Calculated properties

| Formula | Method | Result |
|---|---|---|
| NiSi2 on Si, type A, 1/3 In in plane 2, doped to 2.5 × 10²⁰ cm⁻³ | PBEsol interface lineup with HSE06 bulk band edges including spin-orbit coupling | electron barrier Φe 0.816 eV |
| scandium-first Zr3Si5 on silicon doped at 3 × 10²⁰ per cm³ (1/3 aluminum in atomic layer 2) | r2SCAN | electron barrier Φe 0.498 eV; depth of the Fermi level in the slab's own bands 0.00 eV; base-10 logarithm of the contact resistivity to p-type material -8.89 Ω cm² |